Within r²SCAN, Sr₂Cu₇Al₁₂ (P-3, No. 147) is found to have an electric field gradient Vzz at Sr of -3.16 ×10²¹ V/m², a η of the EFG at Sr of 0.00, a magnitude of CQ(Sr) of 23.3 MHz and a highest-frequency Sr NQR line of 3.89 MHz.
Within r²SCAN+U, CuUF₆ (P-1, No. 2) is found to have a net spin moment of 0.12 μB per atom.